- triclinic K2ZnZrSeS3 [P1]: r2SCAN calculated band gap 3.14 eV
- orthorhombic Li6O2Te [Pmmn]: HSE06 calculated band gap 2.16 eV
- monoclinic Mg3Mn(BF4)8 [C2/m]: HSE06 calculated band gap 7.47 eV
- Ag8Hg4Sn3MoTe8Se8 [C2]: HSE06 calculated band gap 0.43 eV